First-principles data

Task: estimate the r2SCAN and r2SCAN+rVV10 result for tetragonal AlGaSrSe4 in P4/nbm.
Answer: electronic permittivity 5.48, ionic permittivity 3.79, refractive index 2.34, birefringence 0.250, reflectance below the gap 0.161 and electronic polarisability 26.5 Å³ per formula unit

Q: What does DFT-r2SCAN give for half-Heusler MgLiAs?
A: The powder d is 13.8 pm/V, the largest d with pump and harmonic polarised alike is 18.8 pm/V, the refractive index is 2.61 and the Miller ratio is 0.070 pm/V.

Q: What does r2SCAN+SOC give for holes in RuAl2 in Fddd (remark: The undoped crystal's own electrons and holes change the coefficient by 10 μV/K or more up to 10¹⁸ per cm³ at 300 K, up to 10¹⁹ at 600 K and up to 10¹⁹ at 900 K, and the second set's often at heavier doping and lower temperature too. Those values hang on the gap, and on giving electrons and holes the same relaxation time. HSE06 gives these bands a gap of 0.58 eV)?
A: The Seebeck coefficient at 600 K (doping 1e+18 per cm³) is 116 μV/K, the Seebeck coefficient at 600 K (doping 1e+19 per cm³) is 146 μV/K and the Seebeck coefficient at 600 K (doping 1e+20 per cm³) is 75 μV/K.

Q: What does DFT-r2SCAN give for V2CAs in P63/mmc?
A: The superconducting temperature at other mu star (0.10) is 3.4 K and the superconducting temperature at other mu star (0.16) is 0.90 K.